Simulation summary

Task: estimate the DFT-r2SCAN result for InHf3F15 in R-3c.
Answer: hole effective mass in the ab plane 19 mₑ and effective hole mass along the crystallographic c axis 29 mₑ

Q: What does r²SCAN+rVV10 give for LiSbOS in Pca21?
A: The effective mass of holes in the a direction is 0.65 mₑ, the effective hole mass along the crystallographic c axis is 0.81 mₑ and the hole effective mass along the b axis is 1.3 mₑ.

Task: estimate the DFT-r2SCAN result for ordered Mg<sub>1.5</sub>Zn<sub>1.5</sub>As<sub>2</sub> in Cm.
Answer: hole effective mass along the b axis 0.23 mₑ, effective hole mass along a direction tilted 12° from the normal to the a–b plane 0.65 mₑ and hole effective mass at 12° from the a axis 2.6 mₑ

Q: What does DFT-r2SCAN give for Ba2LaBiO6 in P21/c?
A: The hole effective mass along the b axis is 3.8 mₑ, the hole effective mass at 6° from the a axis is 4.3 mₑ and the effective hole mass along a direction tilted 6° from the normal to the a–b plane is 9.2 mₑ.

Q: What does DFT-r2SCAN give for Ag<sub>3</sub>AuS<sub>2</sub> in R32?
A: The hole effective mass in the ab plane is 1.2 mₑ and the effective hole mass along the crystallographic c axis is 0.61 mₑ.

Q: What does DFT-r2SCAN give for CeRh<sub>2</sub>O<sub>5</sub> in Pnma?
A: The effective mass of holes in the a direction is 2.6 mₑ, the hole effective mass along the b axis is 8.1 mₑ and the effective hole mass along the crystallographic c axis is 13 mₑ.

Q: What does DFT-r2SCAN give for K3Bi2V3O12 in C2/c?
A: The effective mass of holes at 4° to the c-axis is 1.8 mₑ, the m<sub>h</sub> at 4° to the (100) plane normal is 6.9 mₑ and the hole effective mass along the b axis is 8.9 mₑ.

Task: estimate the r²SCAN+U+rVV10 result for KPbCrCl<sub>6</sub> in P312.
Answer: hole effective mass in the ab plane 18 mₑ and effective hole mass along the crystallographic c axis 14 mₑ